DFT results

tetragonal Au2 Ba2 In1 [P4/mbm, No. 127] was studied in DFT (r2SCAN), where its abs. cross section per particle volume (small sphere in water, 400–700 nm) equals 30 μm²/μm³ and its abs. cross section per particle volume (small sphere in water, 700–1350 nm) equals 9.0 μm²/μm³.

hexagonal As2 Cr3 Fe3 Ge1 [P-62m, No. 189] was studied in DFT (r2SCAN), where its abs. cross section per particle volume (small sphere in water, 400–700 nm) equals 14 μm²/μm³ and its abs. cross section per particle volume (small sphere in water, 700–1350 nm) equals 6.4 μm²/μm³.

Within DFT (r2SCAN), tetragonal Nb4 Ru1 Ta4 [I4/mmm, No. 139] is found to have an abs. cross section per particle volume (small sphere in water, 400–700 nm) of 12 μm²/μm³ and an abs. cross section per particle volume (small sphere in water, 700–1350 nm) of 4.5 μm²/μm³.

triclinic Ag2 Al3 Ga2 [P-1, No. 2] was studied in DFT (r2SCAN), where its abs. cross section per particle volume (small sphere in water, 400–700 nm) equals 6.9 μm²/μm³ and its abs. cross section per particle volume (small sphere in water, 700–1350 nm) equals 1.5 μm²/μm³.

tetragonal N1 V1 Y2 Zn1 [P4/mmm, No. 123] was studied in DFT (r2SCAN), where its abs. cross section per particle volume (small sphere in water, 400–700 nm) equals 18 μm²/μm³ and its abs. cross section per particle volume (small sphere in water, 700–1350 nm) equals 4.4 μm²/μm³.

Within DFT (r2SCAN), orthorhombic Ir2 Te2 Y7 [Imm2, No. 44] is found to have an abs. cross section per particle volume (small sphere in water, 400–700 nm) of 17 μm²/μm³ and an abs. cross section per particle volume (small sphere in water, 700–1350 nm) of 6.9 μm²/μm³.

Ni4Pt3 [I4/mmm] was studied in DFT (r2SCAN), where its abs. cross section per particle volume (small sphere in water, 400–700 nm) equals 15 μm²/μm³ and its abs. cross section per particle volume (small sphere in water, 700–1350 nm) equals 2.7 μm²/μm³.

Within DFT (r2SCAN), PtSc6Se3S2 [C2/m] is found to have an abs. cross section per particle volume (small sphere in water, 400–700 nm) of 28 μm²/μm³ and an abs. cross section per particle volume (small sphere in water, 700–1350 nm) of 11 μm²/μm³.